Computed values

Compound	Symmetry	Case	Theory	Remark	Result
ScRe2	P63/mmc	r2SCAN structure	r2SCAN meta-GGA	-	product ρλ of resistivity and mean free path (constant mean free path, along a) 14.3 ×10⁻¹⁶ Ω m²; product ρλ of resistivity and mean free path (constant mean free path, along c) 9.84 ×10⁻¹⁶ Ω m²; product ρλ of resistivity and mean free path (constant mean free path, from the conductivity's mean over directions) 12.4 ×10⁻¹⁶ Ω m²
W(CO)6(ads) on W(110)	-	-	optB88-vdW//rev-vdW-DF2	the same calculation in rev-vdW-DF2 missed its lab check on binding energies	harmonic free energy of adsorption at 10 Pa (200 °C) 0.81 eV; harmonic free energy of adsorption at 10 Pa (300 °C) 1.07 eV; harmonic free energy of adsorption at 10 Pa (400 °C) 1.33 eV
reaction chd* → cyclo[CH2CHCHCHCHCH]* + H* on Si-terminated Mo3Si(110)	-	chd: 1,3-cyclohexadiene	optB88-vdW//rev-vdW-DF2	the same calculation in rev-vdW-DF2 missed its lab check	activation barrier from the adsorbed reactant 0.88 eV; energy of the transition state relative to the gas-phase reactant -0.53 eV
thermal ALD cycle Ta(CH3O)5 → purge → Al(C2H5)3 → purge for Al3Ta on the Al-terminated (110) surface of Al3Ta	-	doses: 10 Pa for 2 s then 100 Pa for 10 s, with 5 s purges	a mean-field microkinetic model on optB88-vdW//rev-vdW-DF2 (worse than guessing on published processes)	this model missed its lab check; the model has no sink for the precursor's carbon, so any that stays limits growth; saturation is unsure, as dense layers rebuild the surface; no growth of Al3Ta, with solid TaC favoured; that may be false, as this functional puts deposition too far uphill; not yet steady	net Al growth per cycle (100 °C) -0.023 atoms/nm²; net Ta growth per cycle (100 °C) 0.016 atoms/nm²
amorphous phase of In-Ga-Zn-O with 1:3:6 cation stoichiometry	-	O atom (bonded to 1 In and 3 Zn; 2.79 Å from the defect) at an O vacancy holding one H (charge -1; as H on metal; the missing O was bonded to 2 Ga and 2 Zn; nearest metals Ga at 1.3 Å, Zn at 1.8 Å, Zn at 2.0 Å, Zn at 3.1 Å and Ga at 3.6 Å)	r2SCAN meta-GGA	not checked against measurements; a learned potential made the glass; metals trap two of the electrons, and in HSE06 such forms are almost never as stable as charge +1; includes a lasting rearrangement of the glass; without the cell's charged background, about 0.2 eV higher per unit of positive charge; with the core hole its sign may differ	initial-state O 1s binding-energy shift (relative to its element's mean in the defect-free film) -0.42 eV; initial-state O 1s binding-energy shift (relative to the same atom without the defect) -0.20 eV
2H-MoTe2	-	Sn-on-Te substitution	r2SCAN+rVV10 with HSE06 band edges	-	transition level above valence band (0/-1) 0.64 eV; transition level below conduction band (0/-1) 0.55 eV
amorphous phase of In-Ga-Zn-O with 1:3:2 cation stoichiometry	-	O atom (neighbours Ga at 1.82 Å (which has 4 O), Ga at 1.83 Å (4 O), Zn at 1.97 Å (4 O)), defect-free, quenched sample 5	r2SCAN ΔSCF	not checked against measurements; a learned potential made the glass	core-level O 1s binding-energy shift (relative to its element's mean in the defect-free film) 0.34 eV
Cr + Ga system (two neutral atoms in free space)	-	lowest electronic state found, relative to the separate atoms	scalar-relativistic LDA	not checked against measurements	interaction energy (0.6 Å apart) 646.8 eV; interaction energy (0.7 Å apart) 377.6 eV; interaction energy (0.8 Å apart) 233.3 eV; interaction energy (0.9 Å apart) 146.8 eV; interaction energy (1 Å apart) 92.34 eV; interaction energy (1.1 Å apart) 58.16 eV
cyclo[CH(SiCl2)CHCHCHCH]* -> (Cp)* + SiCl2* on Co/Si-terminated CoSi2(110)	-	-	harmonic transition-state theory on r2SCAN+rVV10//rev-vdW-DF2	the same calculation in rev-vdW-DF2 missed its lab check on barriers; the saddle has no imaginary mode on a rigid slab	log10 of the forward rate constant in s⁻¹ (200 °C) 3.6; log10 of the forward rate constant in s⁻¹ (300 °C) 5.1; log10 of the forward rate constant in s⁻¹ (400 °C) 6.2; log10 of the backward rate constant in s⁻¹ (300 °C, per site at unit coverages) 7.7
romarchite (SnO)	-	pair made of a H interstitial defect and an Y-on-Sn substitution, charge 0, C4v symmetry	HSE06 at r2SCAN's lattice	-	bond length H-Y (at the defect) 2.062 Å
amorphous phase of In-Ga-Zn-O with 2:1:1 cation stoichiometry	-	In atom (bonded to 5 O and 1 H; to 6 O without the defect; 2.11 Å from the defect) at an O vacancy holding one H (charge +1; as H on metal; the missing O was bonded to 2 In, 1 Ga and 1 Zn; nearest metals In at 2.1 Å, Zn at 2.2 Å, In at 2.2 Å, Ga at 2.5 Å and Zn at 3.0 Å)	HSE06 on r2SCAN geometries	such values missed their lab check, which had only other elements; a learned potential made the glass	quadrupole coupling C_Q of ¹¹⁵In 290 MHz
amorphous phase of In-Ga-Zn-O with 5:1:3 cation stoichiometry	-	Zn atom (bonded to 5 O; to 4 O without the defect; 2.63 Å from the defect) at interstitial H (charge -1; as a hydroxyl; nearest metals Zn at 2.5 Å, Zn at 2.6 Å, Zn at 2.6 Å, In at 2.9 Å and In at 2.9 Å)	r2SCAN meta-GGA	such values missed their lab check; a learned potential made the glass; metals trap two of the electrons, and in HSE06 such forms are almost never as stable as charge +1; includes a lasting rearrangement of the glass; the sign means little, as η is near 1	quadrupole coupling C_Q of ⁶⁷Zn -7.9 MHz; field-gradient asymmetry η 1